Calculated properties

Co2 Si2 Y1 [I4/mmm] was studied in DFT (PBEsol) (remark: not checked against measurements), where its product ρλ of resistivity and mean free path (constant mean free path, along a) equals 16.0 ×10⁻¹⁶ Ω m², its product ρλ of resistivity and mean free path (constant mean free path, along c) equals 10.8 ×10⁻¹⁶ Ω m² and its product ρλ of resistivity and mean free path (constant mean free path, averaged over directions) equals 13.8 ×10⁻¹⁶ Ω m².

Within RPBE ΔSCF on r2SCAN+rVV10 geometries, a Cl atom (bonded to Si; one of 3 alike) of intact adsorbed SiCl4 on Ir(111) with a quarter monolayer of O adsorbed at fcc hollows in a (2×2) pattern (coverage 0.98 per nm²) (remark: its lab check passed, but had no case like this; at best metastable, as a reacted form is lower) is found to have a core-level Cl 2p3/2 binding energy (from the Fermi level, calibrated to one measured line) of 200.12 eV.

Within DFT (PBEsol), Ag2 La1 Si2 [I4/mmm] (r2SCAN structure) is found to have a ballistic conductance per area (across the (001) plane) of 0.385 ×10¹⁵ S/m², a ballistic conductance per area (across the (100) plane) of 0.369 ×10¹⁵ S/m², a ballistic conductance per area (across the (110) plane) of 0.360 ×10¹⁵ S/m², a ballistic conductance per area (across the (101) plane) of 0.378 ×10¹⁵ S/m² and a ballistic conductance per area (across the (111) plane) of 0.369 ×10¹⁵ S/m².

B_C–O_C in 4H-silicon carbide (4H polytype, charge 0, spin 1/2, on the hexagonal site of C and the quasi-cubic site of C, about Cs symmetry, nucleus: B with 4 Si at 1.89 to 1.96 Å, part of the defect, 3.16 Å from the atom with the most spin) was studied in PBEsol on HSE06 geometries, where its isotropic ¹¹B hyperfine coupling a equals -1.33 MHz, its axial ¹¹B hyperfine coupling b (A∥ = a + 2b) equals 0.66 MHz, its quadrupole coupling eQVzz/h of ¹¹B equals 0.47 MHz and its net spin on the atom (in its Voronoi cell) equals 0.006 electrons.

amorphous indium gallium zinc oxide (In:Ga:Zn = 1:3:6 in atomic ratio) with interstitial hydrogen (154-atom sample no. 5) was studied in HISS + transition-state theory with r2SCAN prefactors (remark: a learned potential made the glass; the activation energy is too high, to judge by measurements; the highest saddle's energy is only estimated), where its activation energy of the defect's diffusivity (charge +1, 100 to 400 °C) equals 1.48 eV and its log10 of the diffusivity's Arrhenius prefactor in cm²/s (charge +1, 100 to 400 °C) equals -1.8.

N on O's site next to Si on In's site in bixbyite In2O3 [Ia-3] (charge +1, spin 1/2, on the In site with 6 O at a mean 2.19 Å, about C1 symmetry, nucleus: In with 1 N at 2.12 Å and 4 O at 2.17 to 2.22 Å, 2.12 Å from the atom with the most spin) was studied in PBEsol on HSE06 geometries (remark: this charge is never the stable one; the isotropic part lacks core polarization), where its isotropic ¹¹⁵In hyperfine coupling a equals -263 MHz and its axial ¹¹⁵In hyperfine coupling b (A∥ = a + 2b) equals -2.35 MHz.

Within ωB97X-D3(BJ), the pre-reaction complex of the gas-phase oxidative addition Rh(CH2CHCH2)(CO) + NH3 → RhH(CH2CHCH2)(NH2)(CO) (singlet) is found to have an entropy at 298 K and 1 bar relative to the separated reactants of -141.9 J/(mol K) and a total Hirshfeld charge on the first reactant's atoms of -0.21 e.

Within r2SCAN+rVV10, the reaction NH2* + aniline → NHPh* + NH3 (surface group's replacement) on amorphous Si3N4 with 4.3 NH2 and 4.3 NH per nm² (1.16 nm² cell) (remark: one patch of a glass that a learned potential made) is found to have a zero-point correction to the activation barrier (from the adsorbed state) of -0.12 eV, a zero-point correction to the transition-state energy (relative to the separated reactants) of -0.09 eV and a zero-point correction to the adsorption energy before reaction of 0.04 eV.

Within DFT (PBEsol), the band of the symmetric N-C stretch of CH3 bonded to N (mixed with the rock of CH3 bonded to N; 2 modes per cell) at the reacting site after the step Si-H* + HfCp(NMe2)3 → Si-Hf(C5H5)(NMe2)2* + HNMe2 on hydrogen-terminated silicon (100)-(2×1) with one hydrogen atom at each end of every dimer (1.2 nm² cell) (remark: the product may have lower forms) is found to have a harmonic wavenumber (intensity-weighted mean) of 949 cm-1.

one oxygen atom incorporated on the silicon sublattice of CoSi at 0.6 Å below the Co/Si-terminated (100) face (O relaxes off the site) was studied in rev-vdW-DF2 (remark: this method missed its lab check on pure metals), where its segregation energy (from the like site 4.4 Å deep, negative if this site is favored) equals -1.99 eV.

Within r2SCAN+rVV10, scandium-doped Hf0.5Zr0.5O2 in the polar Pca2_1 phase, Sc on 6.25% of cation sites with compensating V_O on 1.56% of O sites ((001) film at 0% biaxial strain, one quasi-random Hf15Zr15Sc2O63 cell) (remark: not checked against measurements) is found to have a lattice constant a of 5.241 Å, a lattice constant b of 5.040 Å and a lattice constant c of 5.074 Å.

TiI4 on the bare CoSi2(111) surface, terminated by a complete Si-Co-Si trilayer (coverage 0.91 per nm², intact) was studied in r2SCAN+rVV10 (remark: partly dissociated, with a bond stretched by over 18%; at best metastable, as a reacted form is lower in r2SCAN+rVV10), where its shortest bond from adsorbate Ti to surface Si equals 2.81 Å, its shortest bond from adsorbate I to surface Si equals 2.74 Å, its shortest bond from adsorbate I to surface Co equals 2.67 Å, its shortest bond from adsorbate Ti to surface Co equals 2.39 Å and its largest change in I-Ti bond length on adsorption equals 0.570 Å.

Within r2SCAN-D4//ωB97X-D3(BJ), gaseous SiCl2I (name: dichloroiodosilyl radical) is found to have an adiabatic ionization energy of 7.71 eV.

An In atom (neighbours O at 2.15, 2.17, 2.17, 2.19, 2.20 and 2.26 Å; nearest metal Ga at 3.02 Å; 5.28 Å from the defect) at an O vacancy (charge +1; the missing O was bonded to 3 In; nearest metals In at 1.7 Å, In at 2.1 Å, In at 2.7 Å, In at 3.0 Å and In at 3.5 Å) in amorphous oxide with a metal composition of In:Ga:Zn = 10:1:1 was studied in r2SCAN meta-GGA (remark: a learned potential made the glass; the structure isn't a minimum in HSE06; this form is never the stable one in HSE06), where its net s spin on the atom (in its PAW sphere) equals 0.001 electrons, its net p spin on the atom (in its PAW sphere) equals 0.001 electrons and its net d spin on the atom (in its PAW sphere) equals 0.001 electrons.

Within r2SCAN meta-GGA, osmium on a gold site at a coherent twin boundary (CTB) on (111) in gold [Fm-3m] is found to have a Bader charge of Os (on the site nearest the fault plane) of 0.29 e, a distance from Os to its nearest atom (on the site nearest the fault plane) of 2.871 Å, a Bader charge of Os (far from the fault) of 0.31 e, a distance from Os to its nearest atom (far from the fault) of 2.865 Å and a relaxation volume (far from the fault) of -3.5 Å³.

the conversion of MoF5(g) + 5/3 (CH3)3CNH2(g) to Mo(s) + 5/3 CH3C(CH2)CH3(g) + 5/6 N2(g) + 5 HF(g) was studied in ωB97M(2) with measured sublimation enthalpies (remark: the same calculation in ωB97M-V missed its lab check), where its reaction enthalpy at 298 K equals 1.51 eV.